{"formula": "non-crystalline Ga-Zn oxide of metal composition Ga:Zn = 1:2", "case": "O atom (bonded to 3 Ga; 2.34 Å from the defect) at an O vacancy holding two H (charge +2; as one H on metal and a hydroxyl; the missing O was bonded to 2 Ga and 1 Zn; nearest metals Ga at 1.9 Å, Ga at 1.9 Å, Ga at 2.9 Å, Zn at 3.0 Å and Zn at 3.3 Å)", "xc": "LAK on r²SCAN geometries", "remark": "such values missed their lab check; a learned potential made the glass", "NQCC C_Q for ¹⁷O [MHz]": 6.03}
{"formula": "4H-SiC", "case": "F_{C}-Si_{C} pair, 4H polytype, charge 0, spin 1/2, on the quasi-cubic site of C and the quasi-cubic site of C, about C1 symmetry, nucleus: C with 4 Si at 1.86 to 1.91 Å, 4.98 Å from the atom with the most spin", "xc": "PBEsol on HSE06 geometries", "A_iso(¹³C) [MHz]": 29.4, "dipolar part of the ¹³C hyperfine interaction, (A∥ − A_iso)/2 [MHz]": 4.86, "spin-up minus spin-down electron count in the atom's Voronoi cell [electrons]": 0.045}
{"formula": "Ga(CH3)3 adsorbed on the clean TiC(100) surface", "case": "molecularly adsorbed at 0.82 per nm²", "xc": "r²SCAN+rVV10", "remark": "at best metastable, as a reacted form is lower in r2SCAN+rVV10", "Bader charge on the adsorbate (net, positive for electron loss) [e]": -0.18, "Φ(with adsorbate) − Φ(without adsorbate) [eV]": 0.04}
{"formula": "beta-Ga2O3", "sg": "C2/m", "case": "point defect Au_{i}", "xc": "HSE06 + a hydrogenic model with r²SCAN's band mass", "remark": "a lower state may be missing; spin-orbit coupling matters here, and is left out; less sure for a partly filled d or f shell; the host's gap may be too narrow; this method missed its lab check", "(+1/0) CTL above the VBM [eV]": 4.17, "donor ionization energy (+1/0) [eV]": 0.03}